DFT results

formula & symmetry & theory & Voigt–Reuss–Hill shear modulus [GPa] & modulus of elasticity (Hill average) [GPa] & Γ-point frequency of the computational cell's topmost phonon branch [cm-1] & excess enthalpy over a mechanical mixture of Cccm BaGa$_{2}$Se$_{4}$ and Cccm BaAl$_{2}$Se$_{4}$ [meV per atom] & Poisson's ratio (Hill) & speed of sound (longitudinal, polycrystalline) [km s⁻¹] \\
\hline
orthorhombic GaAlBaSe$_{4}$ & #40 & PET-OMat-S (machine-learned potential) & 14.07 & 35.70 & 376.2 & 1.206 & 0.269 & 3.213 \\